Calculated properties

Compound & Space group & Functional & net magnetization [μB per atom] \\
\hline
B2 calcium telluride & - & r²SCAN+rVV10 & 0.0 \\
monoclinic PbZnNaK & P2_1/m & r²SCAN+rVV10 & 0.0 \\